Computed values

compound  symmetry  theory  remark  result  observed
(100) calcium indate surface  Fd-3m  r2SCAN meta-GGA  -  surface energy 1.1 J m-2  -
Tb3Au3GeSb3  R3c  r2SCAN meta-GGA  4f moments left out  net spin moment 0.0 Bohr magnetons per atom  -
BiGa2O3F3  P31m  r2SCAN+rVV10  -  modulus of rigidity 44 GPa; Young's modulus 112 GPa  -
BePtBr6  P1  r2SCAN meta-GGA  -  bulk modulus B 7 GPa  -
Al3VO6  R3  r2SCAN+U  -  formation energy per atom -3.1 eV per atom  -
ordered Hf0.25Zr0.75SnO3  P1  HSEsol  -  formation energy per atom -2.7 eV per atom  -
SrMgTe2  P2/m  r2SCAN+rVV10  -  net spin moment 0.0 Bohr magnetons per atom  -
Cu4O3  I41/amd  r2SCAN+U  -  theoretical density 6.02 g/cc; ΔE vs. competing phases 4 meV per atom  density = 6.04 g/cm³ (paramelaconite, tetragonal)
KSr7Ir4Ta4O24  P-4  r2SCAN meta-GGA  -  atomic volume 13 Å³/atom  -
Bi(OH)2F  Pmmn  HSE06 hybrid DFT  -  calculated smallest direct gap 3.51 eV  -
boron oxide  I4/mcm  r2SCAN meta-GGA  -  formation energy per atom -2.5 eV per atom  B2O3 (phase not stated): formation enthalpy = -1263.6 kJ/mol (298 K)
Na2ScInS4  R-3m  r2SCAN meta-GGA  -  modulus of rigidity 36 GPa; Young's modulus 88 GPa  -